Simulation summary

## Rb3Cd4P2F5 (space group #139)
DFT (r2SCAN) results
net moment: 0.00 μB/atom

## Al2Ti3O5 (space group #15)
r2SCAN+U results
net moment: 0.00 μB/atom